Within r2SCAN + spin-orbit coupling, SrYAuSe3 (space group No. 12) is found to have a valence spin splitting of 0.00 meV, a valence spin splitting coefficient α of 0.00 eV Å, a conduction spin splitting of 0.00 meV and a conduction spin splitting coefficient α of 0.00 eV Å. Within r2SCAN + spin-orbit coupling, C32H22O2 (space group No. 2) is found to have a valence spin splitting of 0.00 meV, a valence spin splitting coefficient α of 0.00 eV Å, a conduction spin splitting of 0.00 meV and a conduction spin splitting coefficient α of 0.00 eV Å. Fr2Cd2O3 (space group C2/m) was studied in r2SCAN + spin-orbit coupling, where its valence spin splitting equals 0.00 meV, its valence spin splitting coefficient α equals 0.00 eV Å, its conduction spin splitting equals 0.00 meV and its conduction spin splitting coefficient α equals 0.00 eV Å. CsK2PaF8 (space group No. 119) was studied in r2SCAN + spin-orbit coupling, where its valence spin splitting equals 6 meV and its conduction spin splitting equals 0.00 meV.